SrBi<sub>3</sub> (Pm-3m); PBEsol + spin-orbit coupling; energy below which phonons contribute half of the electrical resistivity at 77 K 5.3 meV
Bi<sub>2</sub>S<sub>6</sub>O<sub>21</sub> (P-1); r²SCAN; electron Fröhlich parameter α<sub>e</sub> 9.33; effective LO phonon energy ħω_LO 41 meV